Formula, Symmetry, System, Functional, Remark, Result
monoclinic SnGe2Si9, "Cm, No. 8", -, DD-RSH-CAM, -, calculated widest gap in the density of states around EF 0.734 eV; calculated highest occupied to lowest unoccupied eigenvalue gap 0.734 eV
tetragonal InSb2O4Br, "P4/mmm, No. 123", "neutral O-site vacancy (VO), 32-atom supercell", HSE06, doubtful, calculated widest gap in the density of states around EF 1.008 eV
tetragonal MgFr2H4, "I4/mmm, No. 139", -, r²SCAN+D3(BJ), -, calculated widest gap in the density of states around EF 3.317 eV; calculated highest occupied to lowest unoccupied eigenvalue gap 3.317 eV
tetragonal Mg4KSb3, "P4/mmm, No. 123", "Mg-site Ca (CaMg), 1 out of 16", DD-r²SCANH, -, calculated widest gap in the density of states around EF 1.531 eV; calculated highest occupied to lowest unoccupied eigenvalue gap 1.531 eV